Formula, Space group, System, Theory, Remark, Result, measured
Hf2GeSiO8, I-4, +3% biaxial strain in the (110) plane, HSE06@PBE, -, theoretical band gap 6.03 eV, -
cubic perovskite SrTiO3, -, started as Pmmm, MACE-MPA-0 (machine-learned potential), -, formation energy -3.30 eV/atom, "formation enthalpy -3.44 eV/atom (perovskite, 298 K)"
wurtzite BeSe, -, -, DFT (PBE), -, formation energy -0.79 eV/atom, -
ScGaN2, P3m1, +3% biaxial strain in the (11-20) plane, DFT (PBEsol), -, V/N 13.2 A^3/atom, -
Ge4S2TeSe, Pm, -, rVV10, -, formation energy -0.28 eV/atom, -
AlCl3, -, "nanosheet, -1% biaxial strain in its plane", PET-MAD-S 1.6+D3(BJ) (machine-learned potential), without LO-TO splitting, highest optical phonon frequency at Γ 497 cm^-1, -
InGaAlAs3, Pmm2, -, PET-OMat-S (machine-learned potential), -, G_Hill 32.39 GPa; isotropic Young's modulus in the Voigt–Reuss–Hill (VRH) scheme 81.67 GPa; νH 0.261; estimated Vickers hardness (empirical correlation) 4.891 GPa; polycrystalline longitudinal elastic wave velocity vl 4.603 km s⁻¹; S-wave velocity of the polycrystalline material 2.618 km s⁻¹, -
PbSi3C4, P3m1, -, PBEsol+SOC, -, average electron effective mass 0.34 m_e, -
W2S3Se, P3m1, at 3 GPa, PBE+D3(BJ), -, theoretical band gap 0.66 eV, -
SrZnAl2As, P3m1, -, DFT (PBEsol), -, average DOS within approximately ±0.2 eV of the Fermi level 0.258 states/eV per atom, -
La2IrCuSb4, P-4m2, -, PET-OMat-S (machine-learned potential), -, frequency of the lowest Γ-point optical mode (negative values denote imaginary frequencies) -31.44 cm^-1, -
Au5AgSn6, P-3m1, -, SevenNet-0 (machine-learned potential), -, frequency of the lowest Γ-point optical mode (negative values denote imaginary frequencies) 18.95 cm^-1, -
Zr4S5Se3, Cm, -, SevenNet-0 (machine-learned potential), -, bulk modulus K 30 GPa, -
MoSSe, P-6m2, -, DFT-LDA, -, theoretical min. direct gap 0.898 eV, -
ScInAlGaO6, R3, -0.75% biaxial strain in the (0001) plane, DFT (PBEsol), -, strain energy 1.678 meV per atom, -
PbHgTe2, R-3m, -, DFT (PBE), -, average DOS within approximately ±0.2 eV of the Fermi level 0.356 states/eV per atom; average vF 6.146 10⁵ m/s, -
CdSnSi2O7, C2, +1.5% biaxial strain in the (001) plane, r2SCAN+rVV10, -, average electron effective mass 0.36 m_e, -
PtNi4, R-3m, -, PET-OMat-S (machine-learned potential), -, formation energy 0.03 eV/atom, -
SnBrI, -, nanosheet, DFT (PBEsol), -, average electron effective mass 0.28 m_e, -
Na2MoO4, Fd-3m, -, r2SCAN meta-GGA, -, lattice parameter a 9.067 Å; ρ_calc 3.670 g/cc; mean nearest-neighbour distance 1.947 Å; d_min(Na–first shell) 2.381 Å; d_max from Na to its first coordination shell 2.381 Å, "a = 9.108 Å (spinel, 298 K), density 3.6 g/cm³ (cubic, H1_1 type)"
Bi2ScFeO6, R3, +2% biaxial strain in the (11-20) plane, DFT (PBEsol), -, V/N 13.2 A^3/atom, -
SnGe7Se8, Cm, -, r2SCAN+rVV10, -, lattice parameter a 9.061 Å; b 7.688 Å; cell length c 11.11 Å; ρ_calc 5.402 g/cc; mean nearest-neighbour distance 2.564 Å; β (conventional cell) 90.06 deg, -
Cr6RuCoN2, P4/mmm, -, RPBE, -, average DOS within approximately ±0.2 eV of the Fermi level 1.284 states/eV per atom; degree of spin polarisation around EF 7.05 %; maximum atom-resolved spin moment 1.143 μ_B, -
LaB6, Pm-3m, "+3% biaxial strain in the (001) plane, other dimensions held", vdW-DF-cx, -, average DOS within approximately ±0.2 eV of the Fermi level 0.139 states/eV per atom, -